First-principles data

Task: estimate the r²SCAN+rVV10 with HSE06 band edges result for SrSn2As2(0001) [R-3m]/MgI2(0001) [P-3m1] (remark: this method failed a lab check: a barrier's change between two metals on one substrate).
Answer: Schottky barrier height for electrons 0.854 eV and Schottky barrier height for holes 3.28 eV

Q: What does r²SCAN+rVV10 with HSE06 band edges give for LaBi(100) [Fm-3m]/CdF2(111) [Fm-3m] (remark: this method failed a lab check: a barrier's change between two metals on one substrate)?
A: The Schottky barrier height for electrons is 0.273 eV and the Schottky barrier height for holes is 4.95 eV.

Task: estimate the r²SCAN+rVV10 with HSE06 band edges result for Fe(110) on ZrO2(001) (tetragonal zirconia structure).
Answer: Schottky barrier height for electrons 1.24 eV

Task: estimate the r²SCAN+rVV10 with HSE06 band edges result for LuS(100) [Fm-3m]/MgS(100) [Fm-3m], coincidence cell 2 (remark: this method failed a lab check: a barrier's change between two metals on one substrate).
Answer: Schottky barrier height for electrons 0.529 eV and Schottky barrier height for holes 3.31 eV

Q: What does r²SCAN+rVV10 with HSE06 band edges give for single-layer GaTe supported on Sc(0001) (remark: the sheet didn't stay whole; this method failed a lab check: a barrier's change between two contacts, against spectra)?
A: The Schottky barrier height for electrons is 0.886 eV and the Schottky barrier height for holes is 1.24 eV.

Q: What does r²SCAN with HSE06 band edges give for the Hf3Si2/GaAs(110) contact (remark: this method failed a lab check: a barrier's change between two contacts on one III–V crystal; this method failed a lab check: a barrier's change between two nitrides or other such compounds on Si or Ge)?
A: The Schottky barrier height for electrons is 0.533 eV and the Schottky barrier height for holes is 0.693 eV.

Q: What does r²SCAN+rVV10 with HSE06 band edges give for Mo3B2(110) [P4/mbm]/C(110) [Fd-3m], coincidence cell 2 (remark: this method failed a lab check: a barrier's change between two metals on one substrate)?
A: The Schottky barrier height for electrons is 4.11 eV and the Schottky barrier height for holes is 1.20 eV.

Q: What does r²SCAN+rVV10 with HSE06 band edges give for single-layer WS2 supported on Pt(110) (remark: this method failed a lab check: a barrier's change between two contacts, against spectra)?
A: The Schottky barrier height for electrons is 0.994 eV and the Schottky barrier height for holes is 1.07 eV.